Calculated properties

formula, space group, case, functional, result
In4Pt, Pm-3m, -, DFT (r2SCAN), density 7.825 g/cm³; ⟨dNN⟩ 2.804 Å; lattice parameter a 5.178 Å; average distance from the Pt site to its 6 nearest neighbors 2.589 Å
Ag2S2SiTe, Imm2, -, DFT (PBEsol), B0 61 GPa
ordered Mg0.5Zn0.5Se0.25Te0.75, P-4m2, -, PET-OMat-S (machine-learned potential), mean atomic volume 30 A^3/atom
CaCrMnP2, I-4m2, +3% biaxial strain in the (100) plane, DFT (PBEsol), net magnetization 0.6 μ_B/atom